DFT (PBEsol) run on InPdTiMg (No. 99) finished: (ρλ)_ab = 17.32 10⁻¹⁶ Ω m², (ρλ)_c = 9.760 10⁻¹⁶ Ω m², Poisson's ratio from the Hill-averaged bulk and shear moduli = 0.311, longitudinal sound speed in the polycrystalline material = 4.363 km s⁻¹, transverse wave speed c_T in a polycrystalline solid = 2.285 km s⁻¹, θ_D^el = 291.2 K
r2SCAN meta-GGA run on CuAgAu (No. 107) finished: (ρλ)_ab = 8.240 10⁻¹⁶ Ω m², (ρλ)_c = 9.764 10⁻¹⁶ Ω m²